Calculated properties

With ωB97X-D3(BJ), we obtain for gaseous Fe(OAc)3⁺ (triplet, cation of: tris(acetato)iron) a length of the shortest bond between central Fe and ligand O of 1.853 Å, a max. central atom-ligand distance d(Fe-O) of 1.924 Å, a smallest O–Fe–O valence angle of 69 ° and a largest O–Fe–O bond angle of 165 °.